Simulation summary

Calculations on a (100)-oriented Cr3Co surface (Pm-3n, no. 223) (Cr2Co-terminated, with Cr beneath) with r²SCAN yield a WF of 4.70 eV. Calculations on the (111) surface of Sr2Au3Si (Pmm2) (ending in Au over Au and 2 Sr) with r²SCAN yield a WF of 3.28 eV. With r²SCAN, we obtain for a (001)-oriented Ti2CoPd surface (P4/mmm, no. 123) (Pd-terminated, with Ti beneath) a WF of 4.43 eV. With r²SCAN, we obtain for the (111) surface of YPt2 (Fd-3m) (ending in half a plane of Y over 3 Pt) a WF of 3.06 eV. With r²SCAN, we obtain for a (110)-oriented L12 LaSn3 surface (terminated by half a layer of Sn, with LaSn beneath) a WF of 3.85 eV. With r²SCAN, we obtain for a (110)-oriented Yb2MgS4 surface (Fd-3m, no. 227) (YbS2-terminated, with YbMgS2 beneath) a WF of 5.14 eV. With r²SCAN, we obtain for a (11-20)-oriented Sc6NiTe2 surface (P-62m, no. 189) (Sc-terminated, with 2 Sc and NiTe2 beneath) a WF of 3.36 eV. Calculations on a (11-21)-oriented Sm2Zn6Ge3 surface (P-62m, no. 189) (terminated by half a layer of Zn, with Ge beneath) with r²SCAN yield a WF of 4.51 eV. With r²SCAN, we obtain for a (112)-oriented LaMg2AuGa surface (I4mm, no. 107) (Ga-terminated, with LaMg2 beneath) a WF of 3.88 eV. Calculations on the (10-10) surface of TiGe2 (P6222) (ending in Ti over 2 Ge) with r²SCAN yield a WF of 3.53 eV. Calculations on a (10-10)-oriented TaZn2 surface (P6_3/mmc, no. 194) (terminated by 2 Zn, with Ta2Zn beneath) with r²SCAN yield a WF of 4.48 eV. Calculations on a (103)-oriented ThGeSe surface (I4/mmm, no. 139) (Se-terminated, with Th beneath) with r²SCAN yield a WF of 3.81 eV. Calculations on a (001)-oriented VNi4P16 surface (C2/c, no. 15) (P-terminated, with P and P beneath) with r²SCAN yield a WF of 5.02 eV. With r²SCAN, we obtain for a (111)-oriented SmPt4In surface (F-43m, no. 216) (terminated by half a layer of In, with Pt beneath) a WF of 4.10 eV. With r²SCAN, we obtain for a (100)-oriented LaIrGe3 surface (I4mm, no. 107) (LaIrGe3-terminated, with LaIrGe3 beneath) a WF of 4.11 eV. With r²SCAN, we obtain for a (121)-oriented D1a WNi4 surface (WNi4-terminated, with WNi4 beneath) a WF of 5.11 eV. Calculations on the (111) surface of Ni2NbAl (Fm-3m) (ending in half a plane of Al over Ni) with r²SCAN yield a WF of 4.58 eV. Calculations on a (001)-oriented YAg2CuF8 surface (P-1, no. 2) (terminated by half a layer of Cu, with F beneath) with r²SCAN yield a WF of 7.17 eV. Calculations on the (0001) surface of ZrTe2 (P63mc) (ending in Te over Zr) with r²SCAN+rVV10 yield a WF of 5.05 eV. With r²SCAN, we obtain for a (101)-oriented Dy2Ni2Al surface (Immm, no. 71) (terminated by half a layer of Ni, with Dy beneath) a WF of 3.64 eV. Calculations on a (103)-oriented ScGa2 surface (Imma, no. 74) (Sc-terminated, with 2 Ga beneath) with r²SCAN yield a WF of 4.22 eV. Calculations on a (100)-oriented CaNiGe surface (P4/nmm, no. 129) (terminated by half a layer of CaNiGe, with CaNiGe beneath) with r²SCAN yield a WF of 3.50 eV. Calculations on a (10-11)-oriented Y3MgZn4 surface (R-3m, no. 166) (terminated by half a layer of Zn, with Y, Zn, Y, Zn and Y beneath) with r²SCAN yield a WF of 3.23 eV. Calculations on a (10-11)-oriented CaCu5-type SrCu5 surface (terminated by half a layer of Cu, with SrCu2 beneath) with r²SCAN yield a WF of 2.98 eV. With r²SCAN, we obtain for a (0001)-oriented Mg2In surface (P-62m, no. 189) (Mg3In2-terminated, with Mg3In beneath) a WF of 3.57 eV. Calculations on a (001)-oriented Ca2Au3GaAl4 surface (P-4m2, no. 115) (Al-terminated, with AuGa beneath) with r²SCAN yield a WF of 3.91 eV. With r²SCAN, we obtain for the (10-11) surface of Ba6Ga5N (R-3c) (ending in half a plane of N over Ga) a WF of 2.21 eV. Calculations on a (100)-oriented TiNi2Cu surface (Pmmn, no. 59) (TiNi2Cu-terminated, with TiNi2Cu beneath) with r²SCAN yield a WF of 4.65 eV. Calculations on the (101) surface of LiPd2Tl (I4/mmm) (ending in Pd over Tl) with r²SCAN yield a WF of 4.43 eV. Calculations on a (100)-oriented MnN surface (F-43m, no. 216) (N-terminated, with Mn beneath) with r²SCAN yield a WF of 6.29 eV. Calculations on a (110)-oriented Hf4NbC4 surface (I4/m, no. 87) (terminated by half a layer of Nb, with HfC beneath) with r²SCAN yield a WF of 2.89 eV. With r²SCAN, we obtain for a (100)-oriented CuCr2Se4 surface (Fd-3m, no. 227) (Cu-terminated, with Cr2Se4 beneath) a WF of 5.48 eV.